Calculated properties

Crystal  Functional  N(1s) core-electron binding energy shift [eV]  Si 2p core-level shift of the left atom [eV]  Shift in 2p binding energy of the Si atom on the right [eV]
H2N–Si(NH)–Si–H surface dimer at +1.5% strain  Quantum ESPRESSO (PBE, equivalent core)  0.15  0.84  0.07